compound & space group & case & method & remark & result \\
\hline
CdSnGe2O7 & Imma & Si substituting for Ge (site 1 of 2), 1 in 8 & DFT (LDA) & - & calculated largest energy gap near the Fermi level 0.842 eV; calculated gap between the highest occupied and lowest unoccupied levels 0.842 eV \\
PdAuNiSn2 & P3m1 & - & DFT-PBEsol & - & B$_0$ 124 GPa \\
Mg$_3$BN$_3$ & P4/mmm, no. 123 & Au$_\text{Mg}$ (5-fold site), site fraction 1/24 & optB86b-vdW & doubtful & net spin magnetic moment per cell 0.334 Bohr magnetons; maximum spin magnetic moment on a single atom 0.104 Bohr magnetons \\
ZrNbCo4 & F-43m & W substituting for Zr, 1 in 4 & HSE03 & - & mean density of states in a window of roughly ±0.4 eV centred on E$_F$ 0.599 states/eV per atom; spin polarisation of the electronic states near the Fermi level 31.13 %; net spin magnetic moment per cell 24.11 Bohr magnetons; maximum spin magnetic moment on a single atom 1.886 Bohr magnetons \\
Al$_2$AuTi$_3$ & P4/mmm, no. 123 & (110) surface, 4.0-Å-thick slab & DFT-HSE06 & - & calculated band gap 0.00 eV \\
IrSr$_2$O$_3$ & - & slab model of the (100) surface, ca. 7 Å thick, in the ordered crystal's own setting & optB88-vdW & - & vacuum work function 1.52 eV \\
Ga$_3$B$_2$P$_3$Sb$_2$ & R3m, no. 160 & - & MACE-MPA-0 (machine-learned potential) & - & G$_{VRH}$ 30.25 GPa; VRH-averaged elastic modulus E 80.40 GPa; c$_{11}$ 116.5 GPa; c$_{12}$ 52.70 GPa; c$_{13}$ 57.75 GPa; c$_{33}$ 139.8 GPa \\
Co$_5$Hf & F-43m, no. 216 & - & DFT-HSE06 & doubtful: the cells may be in different spin or electronic states, so their differences needn't come from the stated change & mean density of states in a window of roughly ±0.4 eV centred on E$_F$ 0.602 states/eV per atom; spin polarisation of the electronic states near the Fermi level -48.16 %; maximum spin magnetic moment on a single atom 1.986 Bohr magnetons \\
Ga2BP3 & P3m1 & - & r2SCAN+D3(BJ)-ATM & - & ΔH$_f$ -0.29 eV atom⁻¹ \\
InPd$_2$Ti & Fm-3m, no. 225 & (110) surface, 9.0-Å-thick slab & DFT-HSE06 & - & mean density of states in a window of roughly ±0.2 eV centred on E$_F$ 0.547 states/eV per atom \\
Ta$_2$MgSe$_3$S & Pmn2$_1$, no. 31 & - & PET-MAD-S 1.6+D3(BJ) (machine-learned potential) & - & polycrystalline transverse sound velocity 2.644 km s⁻¹; θ$_D$ from elastic constants 322.8 K \\
Cu$_2$CaSi & P6$_3$/mmc, no. 194 & - & r2SCAN+rVV10 & - & ΔH$_f$ -0.33 eV atom⁻¹ \\
TlNaRb$_2$F$_6$ & Fm-3m, no. 225 & Tl$_\text{Rb}$[0], pure-element reservoirs, 40-atom supercell & WC & doubtful: it includes the strain energy of another functional's geometry & E$_{form}$ 2.41 eV \\
NiRb$_2$S$_2$ & - & slab model of the (010) surface, ~11 Å thick, indexed on the ordered crystal's axes, outermost S replaced by O & HSE12 & - & electron affinity (EA) 1.88 eV \\
Pt$_4$Co$_3$Fe & I4/mmm, no. 139 & Mn$_\text{Co}$ (next to 4 Co and 8 Pt), site fraction 1/12 & DFT-r2SCAN & doubtful: it includes the strain energy of another functional's geometry & substitution energy E$_{sub}$ -1.17 eV \\
SnMgSr & Pnma, no. 62 & (010) surface, 9.7-Å-thick slab & DFT-HSE06 & - & electron affinity (EA) 2.80 eV \\